Calculated properties

r²SCAN+rVV10 run on C7H8Br2 (space group P-1) finished: volume = 11.8 Å³ per atom
r2SCAN meta-GGA run on LaYCrN4 (space group P21/m) finished: nearest neighbours (Cr–N) = 1.69 Å, nearest neighbours (Y–N) = 2.35 Å, nearest neighbours (La–N) = 2.55 Å
r²SCAN+U run on CeFeO3 (space group Pnma) finished: energy above hull = 8 meV/atom, density = 6.70 g/cm³ [measured: density = 6.827 g/cm³ (perovskite, from unit-cell volume)]
r2SCAN meta-GGA run on Mg8PdZn3 (space group P2) finished: mean Bader charge (Mg) = 1.30 e, mean Bader charge (Pd) = -3.33 e, mean Bader charge (Zn) = -2.37 e
r2SCAN meta-GGA run on YMg2Au2 (space group P21/m) finished: mean Bader charge (Y) = 1.72 e, mean Bader charge (Mg) = 1.46 e, mean Bader charge (Au) = -2.32 e
r²SCAN + spin-orbit coupling run on LaMnAl4 (space group Pmma) finished: magnetic anisotropy constant = 0.21 MJ/m³, magnetic anisotropy energy = 0.15 meV per magnetic atom
r²SCAN + spin-orbit coupling run on Ir2CoGa (space group Fm-3m) finished: orbital moments (spins along a, Ir) = 0.021 μB, orbital moments (spins along a, Co) = 0.089 μB
r2SCAN meta-GGA run on Mg4Zr3 (space group I4/mmm) finished: interband ε2 (3 eV) = 19, interband ε2 (5 eV) = 3.6
r2SCAN meta-GGA run on La2CuZn4Si3 (space group P-4m2) finished: states at the Fermi level per eV per atom of its element (La 5d) = 0.40, states at the Fermi level per eV per atom of its element (La 4f) = 0.058, states at the Fermi level per eV per atom of its element (Cu 3d) = 0.054, states at the Fermi level per eV per atom of its element (Zn 3d) = 0.008, states at the Fermi level per eV per atom of its element (Si 3p) = 0.16
r²SCAN shifted to the HSE06 gap run on Pb2Pm2O7 (space group Fd-3m) finished: direct absorption at 589 nm = 0.00 per μm, efficiency of an ideal solar cell 0.5 μm thick by direct absorption = 4.1 %
r2SCAN meta-GGA run on Ag2SnSe2 (space group R-3m) finished: band centre from the Fermi level (filled shells, Se 4p) = -3.51 eV
r²SCAN+rVV10 run on Cs2PdCrS4 (space group Fddd) finished: net moment = 0.00 μB per atom
r2SCAN meta-GGA run on La4Ni (space group I4/m) finished: mean Bader charge (La) = 0.42 e, mean Bader charge (Ni) = -1.67 e
r²SCAN+rVV10 run on C9H12O8Zn (space group P-1) finished: electrons per atom (filled shells, O 2p) = 4.8, band centre from the valence band top (filled shells, O 2p) = -4.22 eV
r2SCAN meta-GGA run on YRhIn4Ga (space group P4/mmm) finished: volume = 21.9 Å³ per atom
r2SCAN meta-GGA run on BaCaAl4O8 (space group P-31m) finished: quadrupole coupling size (Ca) = 1.56 MHz, highest NQR line (Ca) = 0.335 MHz, field gradient Vzz (Al) = 0.50 ×10²¹ V/m², field gradient's asymmetry (Al) = 0.00, quadrupole coupling size (Al) = 1.79 MHz, highest NQR line (Al) = 0.537 MHz